First-principles data

- ZrTaSi (space group I4/mmm): PET-OMAD-S (machine-learned potential) bulk modulus K 150 GPa
- KF (space group Fm-3m), -0.8% biaxial strain in the (111) plane: DFT (PBEsol) computed band gap 6.16 eV [lab value: unstrained KF (Fm-3m): band gap = 11.0 eV]
- ordered Sr2AsCl0.5Br0.5 (space group P2/m, #10), +2% biaxial (100) strain at constant perpendicular cell length: DFT (PBEsol) (remark: without LO-TO splitting) maximum zone-center phonon frequency (no LO-TO splitting) 167 cm⁻¹
- SrSiP (space group P4/nmm, #129): MACE-MPA-0 (machine-learned potential) (remark: without LO-TO splitting) maximum zone-center phonon frequency (no LO-TO splitting) 489 cm⁻¹
- RuAl2 (space group Fddd), +1.5% uniaxial strain along [010]: mBEEF energy relative to the unstrained structure 2.724 meV/atom, longitudinal stress in uniaxial tension (+) or compression (−) 4.540 GPa
- RbKZnO2 (space group I4mm): HISS computed minimum direct band gap 4.082 eV
- ordered Mg0.5Cd0.25Zn0.25O (space group P-4m2, #115), at 6 GPa: PET-OMat-S (machine-learned potential) cell volume per atom 12.7 Å³ per atom
- Ba2ZnCd3O6 (space group C2): HISS+SOC computed band gap 2.63 eV
- TiAgZn2 (space group Fm-3m, #225), at the lattice parameters of ZrAgZn2: PET-OMat-S (machine-learned potential) lowest Γ-point phonon frequency excluding acoustic modes (imaginary reported as negative) 109.3 cm⁻¹
- ordered Nb0.5Ta0.5 (space group Cmmm, #65), at the lattice parameters of NbMo: DFT (r2SCAN) intrinsic resistivity at 300 K 13.7 uOhm cm [lab value: unstrained Nb0.5Ta0.5 (alloy, Im-3m): resistivity = 16.66 μΩ cm (300 K, drawn wire)]
- CaGeN2 (space group I-42d, #122): DFT (PBEsol) cell volume per atom 13.0 Å³ per atom
- TiTa2Sb (space group Ama2, #40): DFT (r2SCAN) mass per unit volume 12.22 g cm⁻³, mean nearest-neighbour distance 2.686 Å, unit-cell parameter a 5.284 Å, b lattice parameter 7.377 Å, c-axis lattice parameter 7.410 Å, average distance from the Ta site to its 14 nearest neighbors 3.047 Å
- TlCu3SeS (space group C2/m, #12): WC (remark: doubtful: it includes the strain energy of another functional's geometry) formation enthalpy -0.19 eV atom⁻¹
- NbGa (space group Cmcm, #63): DFT (PBEsol) formation enthalpy -0.38 eV atom⁻¹
- Ta6NiPt3 (space group Amm2): DFT (r2SCAN) cell volume per atom 16.5 Å³ per atom
- ZrNbRe2 (space group P4/mmm), +2.25% shear strain between [100] and [001]: HSEsol average DOS within approximately ±0.2 eV of the Fermi level 0.471 states/eV per atom, mean Fermi velocity ⟨v_F⟩ 6.312 10⁵ m/s, energy relative to the unstrained structure 2.228 meV/atom, shear stress τ 2.069 GPa
- Na2In2OSe3 (space group C2, #5), at the lattice parameters of Na2Ga2OSe3: HISS computed minimum direct band gap 2.896 eV
- Co4HfGa3 (space group Im-3m): MACE-MPA-0 (machine-learned potential) bulk modulus K 172 GPa
- HgSbO2F (space group P21/m, #11), at the lattice parameters of CdSbO2F: rVV10 lowest Γ-point phonon frequency excluding acoustic modes (imaginary reported as negative) 48.72 cm⁻¹
- Zr3CuAu2Ga3Sn3 (space group P-1, #2), under biaxial strain of -3% in the (010) plane: DFT (PBEsol) average DOS within approximately ±0.4 eV of the Fermi level 0.414 states/eV per atom, energy relative to the unstrained structure 19.44 meV/atom, average in-plane stress (tensile positive) -5.847 GPa
- Ba3PtO4 (space group I4/mmm, #139), under biaxial strain of +1% in the (001) plane: BEEF-vdW lowest Γ-point phonon frequency excluding acoustic modes (imaginary reported as negative) 34.78 cm⁻¹
- WPtCd (space group P4/nmm, #129), +3% biaxial (001) strain at constant perpendicular cell length: MACE-MPA-0 (machine-learned potential) (remark: without LO-TO splitting) maximum zone-center phonon frequency (no LO-TO splitting) 135 cm⁻¹
- ordered K0.5Rb0.5LiTe (space group P4mm, #99): DFT (r2SCAN) unit-cell parameter a 4.899 Å, c-axis lattice parameter 7.857 Å, mass per unit volume 3.466 g cm⁻³, mean nearest-neighbour distance 3.114 Å, K–neighbour distance averaged over the 14 closest atoms 3.852 Å
- GaAl2B2Sb5 (space group R3m): DFT (r2SCAN) (remark: without LO-TO splitting) maximum zone-center phonon frequency (no LO-TO splitting) 570 cm⁻¹